Computed values

PBEsol run on spinel tin(IV) nitride [No. 227] finished: elastic stiffness c33 = 264 GPa, elastic stiffness c44 = 130 GPa, elastic stiffness c66 = 130 GPa
HSE06+D3 run on γ-Ge3N4 [Fd-3m] finished: volume = 10 A^3/atom
PBE run on monoclinic W10O29 [No. 10] finished: ΔE_f = -2.2 eV atom⁻¹; vs experimental value: formation enthalpy = -16200 kJ/mol for W20O58, or -2.15 eV/atom (monoclinic)
SCAN run on defect chalcopyrite zinc gallium selenide finished: lattice parameter a = 5.551 Å, length of lattice vector c = 10.916 Å; vs experimental value: a = 5.496, c = 10.99 Å (defect chalcopyrite, 298 K, structure uncertain)